1. triclinic AgCd$_{3}$GaS$_{5}$ (P1): r2SCAN+rVV10 net magnetic moment μ 0.00 Bohr magnetons per atom
2. gamma-Ni$_{2}$SiO$_{4}$: DFT-HSE06 net magnetic moment μ 0.00 Bohr magnetons per atom
3. tetragonal CeNiRh$_{2}$B (P4mm): DFT-r2SCAN net magnetic moment μ 0.00 Bohr magnetons per atom
4. orthorhombic Mg$_{2}$TiO$_{2}$(BO$_{3}$) (Pbam): r2SCAN+U net magnetic moment μ 0.00 Bohr magnetons per atom